Computed values

PBEsol gives P diffusion along the Σ5 (210)[001] symmetric tilt grain boundary in fcc Cu (remark: the same calculation in r2SCAN missed its lab check) a Q ∥ [001] (incl. any defect formation) of 0.89 eV, a Q ∥ [1-20] (incl. any defect formation) of 1.39 eV, a change in diffusion activation energy from bulk to boundary (direction of lowest activation energy) of -0.75 eV and a minimum Q<sub>gb</sub> plus segregation energy, relative to lattice diffusion of -1.60 eV.